Relaxed structures from a DFT study of the reaction Si2H6* → SiH3SiH2* + H* on Si-terminated C54-TiSi2(111) precovered with 5.9 I per nm²

They can include metastable forms and reference structures, such as a clean host or a free molecule. Learned potentials proposed many of the starting structures, and made any amorphous part.

A slab (I8Si48Ti24), relaxed in rev-vdW-DF2 with the first 30 atoms held:
80
Lattice="11.8869 0 0 -3.2621 11.4608 0 0 0 25" pbc="T T F"
Si 0.07 2.651 6
Si 6.014 2.651 6
Si 2.945 6.471 6
Si 8.889 6.471 6
Si -0.123 10.292 6
Si 5.82 10.292 6
Si 3.042 1.896 6.934
Si 8.986 1.896 6.934
Si -0.026 5.716 6.934
Si 5.917 5.716 6.934
Si 2.849 9.536 6.934
Si 8.792 9.536 6.934
Ti 5.072 0.384 7.256
Ti 11.016 0.384 7.256
Ti 2.004 4.204 7.256
Ti 7.947 4.204 7.256
Ti -1.065 8.024 7.256
Ti 4.879 8.024 7.256
Ti -0.968 3.448 8.19
Ti 4.975 3.448 8.19
Ti 1.907 7.269 8.19
Ti 7.85 7.269 8.19
Ti -1.162 11.089 8.19
Ti 4.782 11.089 8.19
Si 1.062 1.936 8.512
Si 7.005 1.936 8.512
Si 3.937 5.757 8.512
Si 9.88 5.757 8.512
Si 0.868 9.577 8.512
Si 6.812 9.577 8.512
Si 3.97 1.215 9.43
Si 9.942 1.223 9.443
Si 0.922 5.021 9.446
Si 6.847 5.036 9.428
Si -2.163 8.858 9.43
Si 3.79 8.855 9.44
Si 2.929 3.449 9.692
Si 8.822 3.472 9.717
Si -0.186 7.285 9.706
Si 5.795 7.275 9.726
Si 2.689 11.119 9.699
Si 8.678 11.1 9.714
Si -0.024 2.675 10.52
Si 2.872 6.542 10.546
Si 5.768 10.382 10.517
Si 5.927 2.655 10.632
Si 8.812 6.473 10.625
Si -0.209 10.307 10.633
Ti 1.977 1.139 11.087
Ti 7.975 1.168 11.07
Ti -1.03 4.974 11.111
Ti 4.863 4.953 11.085
Ti 1.834 8.814 11.078
Ti 7.74 8.771 11.095
Ti 10.922 0.411 11.935
Ti 1.896 4.215 11.855
Ti 4.976 0.383 11.96
Ti 7.83 4.196 11.983
Ti -1.154 8.025 11.969
Ti 4.776 8.025 11.985
Si 6.741 6.476 12.145
Si 3.839 2.656 12.152
Si 0.871 6.516 12.211
Si -2.269 10.305 12.159
Si 3.743 10.339 12.178
Si 9.814 2.68 12.256
Si 0.304 2.563 12.875
Si 3.24 6.11 12.888
Si 6.127 10.005 12.856
Si 5.863 3.104 13.229
Si 8.797 6.853 13.212
Si -0.231 10.751 13.232
I 6.331 0.025 14.526
I 9.035 3.69 14.611
I 0.148 7.622 14.569
I 4.278 7.524 14.812
I 7.215 11.289 14.813
I 5.165 3.609 15.639
I -0.8 11.418 15.634
I 8.223 7.371 15.654
